crystal	space group	theory	remark	result
La3Sr4Ge13	No. 63	r2SCAN	-	computed band gap 0.00 eV
NaPb12MoS14	R-3	r2SCAN+rVV10	the magnetic order is undecided	magnetic moment 0.11 μB/atom
ThPdSn	F-43m	HSE06	-	computed least direct gap 0.77 eV; computed band gap with spin-orbit coupling 0.42 eV
(001)-oriented Ga3Te2Se surface	No. 63	r2SCAN+rVV10	-	ionization potential 5.29 eV
TiSnO4	Cmmm	HSE06	-	computed least direct gap 3.47 eV; computed band gap with spin-orbit coupling 3.47 eV; density 5.72 g/cm³; energy above competing phases 34 meV/atom
(H3O)Ti2O3(HF)F3·2H2O	No. 2	r2SCAN+rVV10	-	formation energy -2.03 eV/atom
Ga23Ru8Mg	No. 8	r2SCAN	-	bulk modulus 119 GPa
CaRhOHTe2	No. 156	r2SCAN+rVV10	-	formation energy -1.33 eV/atom
SnCdRb2Te4	No. 121	r2SCAN+rVV10	-	bulk modulus 20 GPa
Nb2BaO6	No. 162	r2SCAN	-	shear modulus 35 GPa; Young's modulus 94 GPa
Mo36N19	C2/m	r2SCAN	-	magnetic moment 0.00 μB/atom
Cs12Ag6BiTa5Te24	F222	r2SCAN+rVV10	-	shear modulus 5 GPa; Young's modulus 14 GPa
In2MgN2	No. 194	r2SCAN	-	magnetic moment 0.00 μB/atom
InNaSe2	No. 166	r2SCAN+rVV10	-	shear modulus 29 GPa; Young's modulus 71 GPa
AlCuLi2	No. 47	PBEsol	-	magnetic moment 0.00 μB/atom
Ce12CsO24	No. 164	r2SCAN	the magnetic order is undecided	magnetic moment 0.03 μB/atom
TiHf3	No. 187	r2SCAN	-	formation energy 0.04 eV/atom
Ga3Mg2S6	No. 1	HSE06	-	computed band gap 3.73 eV
La3Ge5	P-62c	r2SCAN	-	formation energy -0.85 eV/atom
Ta2FeCo5B2	P4/mbm	r2SCAN	-	volume 10.9 Å³/atom
CdNa2Se2	No. 72	HSE06	-	computed band gap 2.21 eV
(031)-oriented ZnMgP2Se6 surface	No. 4	r2SCAN+rVV10	-	surface energy 0.33 J/m2
monoclinic NbPrO4	-	HSE06	4f levels left out	computed band gap 5.31 eV
MoTaSn4Cd6Ag12Te12Se12	No. 5	r2SCAN+rVV10	-	formation energy -0.26 eV/atom